Simulation summary

When the (110) AuCu$_3$ surface (space group Pmmm) (8.6 Å thick) is calculated with HSE, the theoretical E$_{gap}$ is 0.00 eV. As measured, bulk AuCu3 (Fm-3m) has a band gap of 0 eV (a metal, no gap).